Simulation summary

Crystal & Space group & Functional & Volume [A^3/atom] \\
\hline
AgBaF6 & R-3m & DFT (r2SCAN) & 14.7 \\
PdTa & P4/nmm & DFT (PBEsol) & 16.1 \\